Calculated properties

* gas-phase reaction IrCp(cod) + NH3 → Ir(NH2)(cod) + CpH, cod: 1,5-cyclooctadiene: transition-state theory on ωB97M-V (remark: not checked against measurements; the saddle lies below the separated products; a species has a lower, rearranged form; the barrier from the reactants' complex may be much higher) log10 k_eff (s⁻¹) per molecule at 100 Pa co-reactant pressure and 200 °C -16.8, log10 k_eff (s⁻¹) per molecule at 100 Pa co-reactant pressure and 300 °C -12.4, log10 k_eff (s⁻¹) per molecule at 100 Pa co-reactant pressure and 400 °C -10.2
* EtSH adsorbed on bare Si(100), with buckled dimers (p(2×2)), molecular adsorption, coverage 0.85 nm⁻²: RPA+rSE@PBEsol//r²SCAN+rVV10 (remark: the same calculation in CCSD(T)-corrected RPA+rSE missed its lab check; at best metastable, as a reacted form is lower in r2SCAN+rVV10) E_ads (negative for stable adsorption) -1.27 eV
* substitutional P on W sites at the WSi₂(110)/TiN(111) interface (tetragonal WSi₂, Ti-terminated TiN), 1 solute per 0.71 nm², 4:9 surface unit cell match, twist angle 0.2°, TiN strain 1.2% and 0.4%: r2SCAN (remark: this method missed its lab check; an idealized interface, with no sites tried inside the TiN; the conductor would break within itself first) Rice-Wang ΔW_sep per solute, solute retained on the cleaved WSi₂ surface (< 0 embrittling) -0.84 eV, ΔW_sep/A, solute on the WSi₂ fracture surface -0.19 J/m^2
* bare tungsten(110), reaction HfCp(NMe2)3 → C11H22HfN3* + H* (by C-H scission; HfCp(NMe2)3 = (cyclopentadienyl)tris(dimethylamido)hafnium) at a full inhibitor layer of 1-hexyne (bound by BuCCH → C6H9* + ½ H2; 5.4 per nm²), less one molecule per cell,, 1.48 nm² of surface per supercell: r²SCAN+rVV10 (remark: an unconfirmed saddle) Bader net atomic charge of the reacting W at the saddle point 0.57 e, Bader net atomic charge of the reacting C at the saddle point 0.55 e, Bader net atomic charge of the reacting H at the saddle point -0.26 e
* wet-etch reaction in which HF in water breaks the Si-Si bond of silicon modeled as a SiH₂(OH)-SiH(SiH₃)₂ cluster, 3 additional explicit water molecules, 1 M etchant, associative mechanism: r²SCAN-D4/SMD//B3LYP-D4 (remark: this method missed its lab check) Gibbs free energy of activation ΔG‡ at 25 °C for the greatest climb from the reactants or any previously reached minimum 67.9 kJ/mol, common logarithm of the transition-state theory (TST) rate per bond per second in 1 molar etchant at 25 °C 0.9
* RuAl(110) (clean surface), surface Al atom (bonded to 6 Ru and 4 Al, and to Ta of the adsorbate; level with the adsorbate-free surface's top heavy atom) beside intact adsorbed TaF5, areal coverage of 1.00 per square nanometer: r²SCAN+rVV10 shortest Al–Ru bond length 2.55 angstrom, maximum Al–Ru bond length 2.58 angstrom, shortest Al-Al bond distance 2.90 angstrom, d_max(Al–Al) 2.99 angstrom, Al(surface)-Ta(adsorbate) bond distance 3.16 angstrom
* O vacancy near the interface of monoclinic HfO₂(001) on amorphous SiO₂, interface 1, 5.9 Å deep in monoclinic HfO₂, 3 bonds to Hf: HSE06 (remark: one site in one model; this method missed its lab check) ε_opt(-1→-2) above the m-HfO₂ VBM 6.21 eV, relaxation energy after the vertical transition from charge -1 to -2 0.65 eV, ε_opt(-2→-1) above the m-HfO₂ VBM 4.74 eV, relaxation energy after the vertical transition from charge -2 to -1 0.82 eV, mass-weighted displacement ΔQ between charge states -1 and -2 4.5 amu^½ Å
* B3 AlSb, carbon dopant on an antimony site (C_Sb), under the most favourable growth conditions for the dopant, Δμ_C = 0 eV and Δμ_Sb = -0.09 eV relative to the elemental phases: r²SCAN+rVV10 with HSE06 band edges + a hydrogenic model with r²SCAN's band mass (remark: not checked against measurements) formation energy in the 0 charge state with the Fermi level at the valence band maximum 2.39 eV
* a free-standing (112) film of 8 cation layers cut from tetragonal (P42/nmc) HfO2, indexed on a 3.6 × 3.6 × 5.2 Å cell, at -1.5% biaxial strain, bare: one-shot HSE06 on r²SCAN+rVV10 orbitals and geometries (remark: this method missed its lab check; it may have no barrier to the lower form; only metastable; the k-mesh can miss a band edge) ionisation energy from the bulk band edge (mean of both faces) 8.04 eV
* glassy InGaZnO₄, O atom (bonded to 2 In and 1 Ga; 3.57 Å from the defect) at an O vacancy (charge 0; the missing O was bonded to 2 In and 1 Ga; nearest metals Ga at 1.7 Å, In at 1.9 Å, In at 2.7 Å, In at 3.5 Å and In at 3.6 Å): HSE06 on r²SCAN geometries (remark: such values missed their lab check; a learned potential made the glass) ¹⁷O QCC (C_Q) 5.66 MHz
* decomposition of surface-bound O₃ to surface-bound O₂ and O on Rh(111) with 6.0 coadsorbed Cl atoms per nm², slab area 1.01 × 10⁻¹⁴ cm² per cell: r²SCAN+rVV10//rev-vdW-DF2 (remark: the same calculation in rev-vdW-DF2 missed its lab check on clean surfaces' barriers; the saddle has no imaginary mode on a rigid slab; the saddle is mainly another motion than the bond's breaking; the slab's lower magnetic state isn't used) Ea of the reverse step, with the products adsorbed apart as the reference 2.30 eV, saddle-point energy with respect to the gaseous reactant -2.36 eV
* COH* dissociation to OH* and C* over Si-terminated tetragonal MoSi₂ (112): r²SCAN+rVV10//rev-vdW-DF2 (remark: the same calculation in rev-vdW-DF2 missed its lab check) activation energy from the adsorbed reactant 1.21 eV
* zinc-blende BP (F-43m), Ru on B's site, charge +1, no free-carrier scattering, 1e20 defects/cm³: r²SCAN + T-matrix and Boltzmann transport (remark: this method missed its lab check on dopants that give free carriers) mean phonon-defect scattering rate at 1.5 THz (force-constant perturbation only) 0.026 ns⁻¹, mean phonon-defect scattering rate at 2 THz (force-constant perturbation only) 0.083 ns⁻¹, mean phonon-defect scattering rate at 3 THz (force-constant perturbation only) 0.44 ns⁻¹, mean phonon-defect scattering rate at 4 THz (force-constant perturbation only) 1.6 ns⁻¹, mean phonon-defect scattering rate at 6 THz (force-constant perturbation only) 42 ns⁻¹, mean phonon-defect scattering rate at 8 THz (force-constant perturbation only) 120 ns⁻¹
* a free-standing (110) film of 3 cation layers cut from zinc blende (F-43m) AlN, indexed on a 4.4 × 4.4 × 4.4 Å cell, bare: r²SCAN on r²SCAN+rVV10 geometries (remark: not checked against measurements) specific surface energy (mean of both faces) 2.6 J/m^2, energy relative to bulk wurtzite (P63mc) 1526.2 meV per cation, energy of the crystal that it was cut from relative to the bulk wurtzite (P63mc) phase 48.1 meV per cation, absolute electrostatic potential energy difference between the vacuum regions on either side of the slab 0.00 eV
* reaction Rh(acac)(CO)2(g) + Al(CH3)3(g) → RhAl(s) + CH3CCC(CH3)O(g) + C2H2(g) + 3 CO(g) + 4 H2(g), acac: acetylacetonate: ωB97M-V with measured sublimation enthalpies and rev-vdW-DF2's formation energy of the solid (remark: this method missed its lab check) ΔHr at 298 K 4.43 eV
* the gas-phase ion-pair formation e⁻ + SiH2Me2 → SiH2Me⁺ + CH3⁻ + e⁻: CCSD(T)//ωB97X-D3(BJ) (remark: not checked against measurements) thermochemical threshold at 0 K 11.11 eV
* N₂ on clean TiN(100), molecular adsorption, coverage 0.86 nm⁻²: vdW-DF2 shortest bond from adsorbate N to surface Ti 2.23 angstrom
* CNH2 adsorbed on Si-terminated ZrSi2(021) (axes c < a < b): rev-vdW-DF2 shortest C–Si bond length between adsorbate and surface 1.84 angstrom, shortest C–Zr bond length between adsorbate and surface 2.27 angstrom, shortest N–Zr bond length between adsorbate and surface 2.48 angstrom, d(C–N) in the adsorbate 1.39 angstrom, d(N–H) in the adsorbate 1.02 angstrom
* gaseous Te(NMe2)2⁻, doublet, anion of: bis(dimethylamido)tellurium: ωB97X-D3(BJ) Te partial atomic charge (Hirshfeld) -0.12 e, q_Hirshfeld per NMe2 ligand -0.44 e, integrated spin density on the Te atom (Hirshfeld partitioning) 0.51, Hirshfeld (stockholder) spin population of each dimethylamido moiety 0.24
* cubic diamond (C), substitutional osmium (Os_C), spin-polarized, total moment 0 μB at charge state 0 and 1 μB at charge state -1: HSE06 mass-weighted displacement ΔQ between charge states 0 and -1 1.98 amu^½ Å, largest atom displacement on changing charge state, 0/-1 0.13 angstrom
* gaseous In(NMe2)(OiPr)2: PBE0-D3(BJ) μ 1.95 D, HOMO energy level -6.09 eV, computed E_LUMO − E_HOMO 4.98 eV, zero-point vibrational energy (ZPVE) 726.0 kJ/mol, standard molar entropy at 298 K 573 J/(mol K), harmonic IR peak position of the most intense band 1003 cm-1
* β-Si₃N₄, carbon–oxygen defect pair (C_N–O_N), minimum-energy configuration at every charge state: DD-r²SCAN (remark: the pair may not be bound; not checked against measurements) lowest principal value of the force dipole tensor at defect charge q = +2, Fermi level at the top of the valence band (positive when it dilates the crystal) -13.3 eV, median eigenvalue of Pij for q = +2 and EF = Ev (positive = lattice expansion) 7.2 eV, most positive principal value of the elastic dipole tensor for charge state +2, Fermi level pinned at the VBM (positive for an expansive defect) 7.2 eV
* polar orthorhombic (Pca21) Hf0.5Zr0.5O2 with Gd on 6.25% of the cation sites and compensating vacancies on 1.56% of the O sites, (111) film at -2% biaxial strain, one quasi-random Hf15Zr15Gd2O63 cell, lowest unconstrained path found for polarization reversal in 32 formula units: r²SCAN+rVV10 (remark: 4f levels left out) volume per cation site at the transition state 33.44 Å^3, computed VBM–CBM gap (at the transition state) 3.7 eV
* the gas-phase dissociation VO(OH)⁻ → V(OH) + O⁻: ωB97M-V//ωB97X-D3(BJ) (remark: not checked against measurements; unsure, as CCSD(T) disagrees) dissociation energy D_0 6.06 eV